zinc-blende BP, Mo_B defect
functional: DD-RSH-CAM
nearest-neighbour Mo–P distance, charge state -1: 2.17 Å
Mo off-site displacement, q = -1: 0.02 Å